one Ta atom on free-standing monolayer 1H-WSe2 with one Se vacancy in the upper face | HSE06+rVV10 on r2SCAN+rVV10 geometries (remark: the same calculation in r2SCAN+rVV10 missed its lab check) | −ΔE<sub>ads</sub> at the most stable site, relative to the free atom 6.24 eV | energy at the penetration transition state, referenced to the free atom -1.73 eV | lowest-energy-site energy with respect to an adatom on the pristine monolayer -4.39 eV | energy difference between the penetration transition state and an adatom on the pristine sheet, positive if the transition state is higher 0.12 eV
H<sub>2</sub> adsorbed on the Si-precovered (2.6 nm⁻²), Ni/Si-terminated (111) surface of NiSi, 1.16 nm² cell | rev-vdW-DF2 | internal H-H bond length of the adsorbate 0.75 Å
isolated neutral Cu–Pd atom pair, lowest electronic state found, relative to the separate atoms | scalar-relativistic Hartree-Fock (remark: not checked against measurements) | interaction potential at an internuclear distance of 1.3 Å 35.95 eV | interaction potential at an internuclear distance of 1.4 Å 22.74 eV | interaction potential at an internuclear distance of 1.5 Å 14.28 eV | interaction potential at an internuclear distance of 1.6 Å 8.842 eV | interaction potential at an internuclear distance of 1.8 Å 3.096 eV | interaction potential at an internuclear distance of 2 Å 0.782 eV
Ti(HCl)(NH<sub>2</sub>)Cl<sub>3</sub> adsorbed on the N/Ti-terminated TiN(100) surface | r2SCAN+rVV10//rev-vdW-DF2 (remark: the same calculation in rev-vdW-DF2 missed its lab check) | energy of formation from Ti(s), HCl(g), NH<sub>3</sub>(g) and H<sub>2</sub>(g) -9.06 eV